1. AlZrSc2C in P4/mmm, B_{C} defect, 1/6 substitution: MS1 density of states within about 0.4 eV of the Fermi energy 0.371 states/eV per atom
2. In2RhY6 in P-62m, V_{Y}× defect (13-fold site), simulation box of 27 atoms: v2-sregTM density of states within about 0.4 eV of the Fermi energy 1.266 states/eV per atom
3. Al12GaZn3 in P4/mmm, V_{Zn}× defect (site 1 of 2), simulation box of 32 atoms: r2SCAN+rVV10 density of states within about 0.4 eV of the Fermi energy 0.370 states/eV per atom
4. ZrHf5C3N3 in P3m1, V_{Hf}× defect (site 1 of 5), simulation box of 36 atoms: DFT-HSE06 density of states within about 0.4 eV of the Fermi energy 0.161 states/eV per atom
5. Ga3Ti10As3 in P-62m: DFT-HSE06 density of states within about 0.4 eV of the Fermi energy 0.440 states/eV per atom
6. Pt2SSe3 in P3m1: DFT (LDA) density of states within about 0.4 eV of the Fermi energy 0.208 states/eV per atom
7. Ti4N3 in I4/mmm, neutral Ti vacancy (5-fold site), 35-atom cell: N12 density of states within about 0.4 eV of the Fermi energy 0.600 states/eV per atom
8. Ta2Ru2C3 in P-1: HSEsol density of states within about 0.4 eV of the Fermi energy 0.276 states/eV per atom
9. AgRhTe4 in P2/m, Cu_{Ag} defect, 1/4 substitution: optPBE-vdW density of states within about 0.4 eV of the Fermi energy 0.377 states/eV per atom
10. plutonium dodecaboride (PuB12) in Fm-3m: OFR2 density of states within about 0.4 eV of the Fermi energy 0.191 states/eV per atom, spin polarization near the Fermi level -1.73 %, largest single-site spin moment (m_max) 4.216 μ_B
11. Sn6Cu5Au in R-3, As_{Sn} defect, 1/12 substitution: r2SCAN+SOC density of states within about 0.4 eV of the Fermi energy 0.332 states/eV per atom
12. Ni5TiSi in P4/mmm, Co_{Ni} defect (12-fold site), 1/20 substitution: r2SCAN+rVV10 density of states within about 0.4 eV of the Fermi energy 0.212 states/eV per atom
13. Hf2BN in Cmcm, V_{Hf}× defect (7-fold site), simulation box of 32 atoms: MVS density of states within about 0.4 eV of the Fermi energy 0.265 states/eV per atom
14. Ta4HfC4 in I4/m: vdW-DF-cx density of states within about 0.4 eV of the Fermi energy 0.386 states/eV per atom
15. TiNb2Mo3 in Cmm2, neutral Mo vacancy (next to 8 Mo), 24-atom cell: OFR2 density of states within about 0.4 eV of the Fermi energy 1.090 states/eV per atom
16. In3CuAgAu in C2/m, Au_{Ag}× defect, simulation box of 36 atoms: HSE12s density of states within about 0.4 eV of the Fermi energy 0.290 states/eV per atom